Calculated properties

Co₂P₂O₇ (C2/m)
functional: r2SCAN+rVV10
net moment: 0.55 μB/atom

Co₂Mn₂SiGe(11-20) (P-6m2), 4.0 Å film
functional: HSE06 hybrid DFT
net moment: 1.85 μB/atom

zinc blende MnTe
functional: SCAN+rVV10
net moment: 2.50 μB/atom

CrAgBaTe₃(010) (P2₁/m), 8.5 Å film
functional: WC
net moment: 0.50 μB/atom

CrCoO₄(110) (Cmcm), 4.5 Å film
functional: DFT (PBEsol)
net moment: 0.13 μB/atom

Cu₂Pd₇Ni (Amm2)
functional: r2SCAN meta-GGA
net moment: 0.28 μB/atom

Gd₂Si₂O₇(010) (P2₁/c), 5.5 Å film
functional: HISS
net moment: 1.27 μB/atom

CuNaF₃(001) (Pnma), 5.4 Å film
functional: HSE12s
net moment: 0.20 μB/atom

MnSb2 (Pa-3), (001) surface, 12.9 Å film
functional: HSE06 hybrid DFT
net moment: 1.08 μB/atom

Zn₃CuCdMgO₆ (P3)
functional: r2SCAN meta-GGA
net moment: 0.08 μB/atom

AlCoRh₂(110) (Fm-3m), 6.3 Å film
functional: DFT (PBEsol)
net moment: 0.75 μB/atom

AlPt₃Fe₂(010) (Cmmm), 11.7 Å film
functional: HSE06 hybrid DFT
net moment: 1.21 μB/atom

Sn₆Ru₄Gd (I-42m)
functional: r2SCAN meta-GGA
net moment: 0.65 μB/atom

Pt₂MnTa(100) (I4/mmm), 7.7 Å film
functional: BEEF-vdW
net moment: 0.78 μB/atom

GaPt₂Fe(100) (I4/mmm), 3.9 Å film
functional: DFT (PBEsol)
net moment: 0.89 μB/atom

FePtO₂, (11-20)-oriented film, about 8 Å thick (on the ordered crystal's own axes), with Ni for the outermost Fe
functional: vdW-DF2
net moment: 0.23 μB/atom

ZnCoMn₂, (110)-oriented film, about 8 Å thick, with Ge for the outermost Zn
functional: HSE12s
net moment: 2.50 μB/atom

CoSi(100) (Pnma), 7.9 Å film
functional: rMS-RPBEl
net moment: 0.43 μB/atom

GaNiPdMn(100) (I-4m2), 3.8 Å film
functional: HSE06 hybrid DFT
net moment: 1.17 μB/atom

GdFeO3-type VYO₃(001), 10.4 Å film
functional: HSE06 hybrid DFT
net moment: 0.40 μB/atom

Al₃Co₂Fe(101) (P4/mmm), 5.4 Å film
functional: HSE06 hybrid DFT
net moment: 0.83 μB/atom

Fe4Ni5, (100) film, about 11 Å thick ({110} on the underlying cubic axes)
functional: mBEEF
net moment: 1.70 μB/atom

Eu2Zn4Si3Ge (Amm2)
functional: DFT (PBEsol)
net moment: 1.38 μB/atom

Ni₂Pt, (010)-oriented film, about 11 Å thick
functional: WC
net moment: 0.60 μB/atom